Calculated properties

| Crystal | Space group | Case | Theory | Result | measured |
|---|---|---|---|---|---|
| CrB-type ZrNi(001) surface | - | 10.2 Å film | PBE | surface formation energy 1.85 J m⁻² | - |
| NaH3SO5 | Cc | - | r²SCAN+D4 | formation enthalpy -1.48 eV/atom | formation enthalpy = -1421.7 kJ/mol (298.15 K) |
| HfNbS4 | P2/m | freestanding sheet, 2 layers | PBE+D3(BJ) | cleavage energy E_cl 0.53 J m⁻² | - |
| RbAgHfTe3(010) surface | P21/m | 4.2 Å film | HSEsol | calculated E_gap 2.22 eV | - |
| MnNiZn2 | P4/mmm | - | LDA | lattice constant a 2.636 Å; c 6.671 Å; ρ_calc 8.752 g/cm3; average nearest-neighbor distance ⟨d_NN⟩ 2.477 Å; minimum nearest-neighbour distance 2.452 Å | - |
| Nb2W2SSe7 | Pm | - | optB88-vdW | electronic DOS in a window of about ±0.4 eV centered on the Fermi energy 0.398 states/eV per atom | - |
| CdZnO2 | - | (11-20) film, about 8 Å thick (on the ordered crystal's own axes) | r2SCAN | calculated direct band gap 1.099 eV | - |
| fluorite CaF2 | - | neutral O_i, 24-atom cell | PBE | largest atomic shift in the host crystal 1.693 Å | - |
| CdZn5S6 | P3m1 | neutral S vacancy (site 1 of 6), 36-atom cell | HSE06@PBE | calculated largest energy gap near the Fermi level 2.354 eV; calculated highest occupied to lowest unoccupied eigenvalue gap 2.354 eV | - |
| Ga3PAs2(100) surface | Imm2 | 7.9 Å film | revPBE+D3(BJ) | ionization potential (IP) 5.01 eV | - |
| HfS2 | - | neutral V_Hf in a sheet, 36-atom cell | HSE06@PBE | calculated largest energy gap near the Fermi level 2.309 eV; calculated highest occupied to lowest unoccupied eigenvalue gap 2.309 eV | - |
| PtTe2 | P-3m1 | Se substituting for Te, 1 in 18 | PBE+D3(BJ) | lattice constant a 4.037 Å; c 5.068 Å; average distance from the dopant site to its 3 nearest neighbors 2.609 Å; change in average atomic volume -0.893 % | - |